{"compound": "AlBrCl2 adsorbed on the Al-terminated Al3Ta(110) surface", "method": "rev-vdW-DF2", "d(Al_ads–Ta_surf), shortest [Å]": 2.73, "shortest Al(adsorbate)–Al(surface) bond length [Å]": 2.95, "d(Cl_ads–Al_surf), shortest [Å]": 2.39, "Al–Br bond length in the adsorbate [Å]": 2.34, "Al–Cl bond length in the adsorbate [Å]": 2.34}